First-principles data

orthorhombic Ge2N2O (space group Cmc2_1, #36), neutral lithium at an interstitial site, 30-atom supercell, referenced to the pure elements; SCAN (remark: doubtful: it includes the strain energy of another functional's geometry); E_f: -0.59 eV
hexagonal Hf2S (space group P6_3/mmc, #194), substitutional nitrogen impurity at the sulfur site, on 1 of 8 sublattice sites; SevenNet-l3i5 (machine-learned potential); substitution energy: 1.31 eV
trigonal GdScO3 (space group P-3m1, #164); B3LYP; calculated VBM–CBM gap: 5.47 eV
tetragonal LaAuAl3 (space group I4mm, #107), neutral nitrogen at an interstitial site, 25-atom supercell, referenced to the pure elements; PBE (remark: doubtful: it includes the strain energy of another functional's geometry); E_f: -0.72 eV
MgZnSi2O6 (space group R3), Sb substituting for Si (site 1 of 2), 1 in 8; PBEsol; length of lattice vector a: 4.851 Å; c: 13.74 Å; doped-site bond distance d_avg, averaged over the 6 nearest neighbours: 2.079 Å; relative change in mean atomic volume: 4.607 %
wurtzite MgTe(11-20), 9.1 Å thick; PBE0@PBE; calculated minimum direct band gap: 4.164 eV; vs experiment: bulk MgTe (β, wurtzite, P63mc): band gap 3.49 eV (direct)
FeNbO2Se2 (space group P2/m), sheet, 2 layers; LDA; electron work function: 5.53 eV
monoclinic TaW3GeSi7 (space group Cm, #8); PBE; density of states within about 0.4 eV of the Fermi energy: 0.221 states/eV per atom
hcp Cu(11-20), 6.4 Å thick; PBEsol; density of states within about 0.2 eV of the Fermi energy: 0.315 states/eV per atom
SiSn (space group P3m1), neutral Si-on-Sn antisite (next to 4 Sn), 24-atom cell, Si-rich; r2SCAN (remark: doubtful: it includes the strain energy of another functional's geometry); E_f: 0.17 eV
cubic Tl2WCl6 (space group Fm-3m, #225), neutral hydrogen at an interstitial site, 36-atom supercell, referenced to the pure elements; PBE; E_f: 3.04 eV
cubic SnPb3Se4 (space group Pm-3m, #221); PBEsol; cell volume per atom: 27.9 Å^3/atom